[HSE06] ordered Cd₀.₅Hg₀.₅S (Pmn2₁, #31), on the lattice of CdHgSe2: theoretical lowest direct band-gap energy E_dir = 0.930 eV